First-principles data

Calculations on the titanium niobium aluminum carbide TiNbAlC (P-6m2, no. 187) (biaxially strained by -1% in the (0001) plane) with optB88-vdW yield a density of electronic states g(E) within roughly 0.2 eV on either side of the Fermi level of 0.340 states/eV per atom, a strain energy E_s of 3.083 meV per atom and an average in-plane stress (tensile positive) of -3.512 GPa.

Calculations on the cadmium manganese oxide CdMnO2 (R-3m, no. 166) (biaxially strained by +0.75% in the (0001) plane) with PBE (remark: not the ground state; doubtful) yield a density of electronic states g(E) within roughly 0.2 eV on either side of the Fermi level of 0.153 states/eV per atom and a spin polarisation in the vicinity of the Fermi level of 84.53 %.

With BLYP, we obtain for intermetallic NbMo3 (P4/mmm, no. 123) a density of electronic states g(E) within roughly 0.2 eV on either side of the Fermi level of 0.541 states/eV per atom and an average v_F of 6.987 10⁵ m/s.

With PBEsol, we obtain for intermetallic ZrAg2 (I4/mmm, no. 139) a density of electronic states g(E) within roughly 0.2 eV on either side of the Fermi level of 0.534 states/eV per atom and an average v_F of 2.531 10⁵ m/s.

With LDA, we obtain for intermetallic LiPbAlBi2 (Pmmm, no. 47) a density of electronic states g(E) within roughly 0.2 eV on either side of the Fermi level of 0.517 states/eV per atom.

With revPBE, we obtain for the titanium nitride TiN (lattice parameters set to InN values) a density of electronic states g(E) within roughly 0.2 eV on either side of the Fermi level of 0.703 states/eV per atom and an average v_F of 4.719 10⁵ m/s.

Calculations on MgSi (Cmcm) with revTPSS yield a density of electronic states g(E) within roughly 0.2 eV on either side of the Fermi level of 0.360 states/eV per atom and an average v_F of 7.278 10⁵ m/s.

With GFN1-xTB (tight binding), we obtain for Ge7C (P3m1, no. 156) a density of electronic states g(E) within roughly 0.2 eV on either side of the Fermi level of 0.124 states/eV per atom, an elastic modulus C11 of 86.15 GPa, an elastic modulus C12 of 118.5 GPa, an elastic modulus C13 of 56.37 GPa, an elastic modulus C33 of 158.0 GPa and an elastic modulus C44 of 22.92 GPa.

With r2SCAN, we obtain for corundum V2O3 (R-3c) (-2% biaxial strain in the (10-10) plane) (remark: doubtful: the cells may be in different spin or electronic states, so their differences needn't come from the stated change) a density of electronic states g(E) within roughly 0.2 eV on either side of the Fermi level of 0.467 states/eV per atom, a spin polarisation in the vicinity of the Fermi level of 29.85 % and a max. atomic spin moment m_s of 1.228 μ_B. Experiment gives unstrained V2O3 (R-3c) an ordered moment of 1.2 μB (for V).

With PBE, we obtain for W2N (P-31m) (-2% biaxial strain in the (0001) plane) a density of electronic states g(E) within roughly 0.2 eV on either side of the Fermi level of 0.681 states/eV per atom and an average in-plane stress (tensile positive) of -3.695 GPa.

With PBE, we obtain for L12 GaFe3 (biaxially strained by +1.5% in the (001) plane) a density of electronic states g(E) within roughly 0.2 eV on either side of the Fermi level of 0.483 states/eV per atom, an average v_F of 2.777 10⁵ m/s, a spin polarisation in the vicinity of the Fermi level of -19.23 % and a max. atomic spin moment m_s of 2.389 μ_B. As measured, unstrained GaFe3 (Fm-3m) has an ordered moment of 2.18 μB (for Fe, 298 K, site D).

Calculations on intermetallic InGa (I-4m2, no. 119) with PBE yield a density of electronic states g(E) within roughly 0.2 eV on either side of the Fermi level of 0.514 states/eV per atom and an average v_F of 12.77 10⁵ m/s.

Calculations on the bismuth lead oxide BiPbO2 (P6_3/mmc, no. 194) with TPSS yield a density of electronic states g(E) within roughly 0.2 eV on either side of the Fermi level of 0.492 states/eV per atom.

Calculations on the zirconium molybdenum nitride ZrMoN2 (R-3m, no. 166) with PBEsol yield a density of electronic states g(E) within roughly 0.2 eV on either side of the Fermi level of 0.529 states/eV per atom and an average v_F of 4.955 10⁵ m/s.

Calculations on intermetallic Ni4AgCuSn2 (Pm, no. 6) (+4.5% shear, axes [001] and [010]) with PW91 yield a density of electronic states g(E) within roughly 0.2 eV on either side of the Fermi level of 0.589 states/eV per atom.

Calculations on the zirconium niobium carbide ZrNbC2 (P4/mmm, no. 123) (lattice parameters set to TiNbC2 values) with PBE yield a density of electronic states g(E) within roughly 0.2 eV on either side of the Fermi level of 0.287 states/eV per atom and an average v_F of 7.045 10⁵ m/s.